DFT results

vdW-DF2 gives V$_2$OH$_4$ in C2/m (remark: doubtful: it includes the strain energy of another functional's geometry) an E$_f$ of -0.49 eV atom⁻¹.

MACE-MPA-0 (machine-learned potential) gives ThCr2Si2-type HoFe2Si2 in I4/mmm an E$_f$ of -0.68 eV atom⁻¹.